Simulation summary

formula & system & method & remark & core-level In 3d binding-energy shift (relative to its element's mean in the defect-free film) [eV] \\
\hline
amorphous InGaZnO4 (cooled at 270 K/ps) & In atom (neighbours O at 2.10, 2.14, 2.21, 2.27, 2.33 and 2.45 Å; nearest metal In at 3.15 Å), defect-free, quenched sample 6 & r²SCAN ΔSCF & not checked against measurements; a learned potential made the glass & 0.24 \\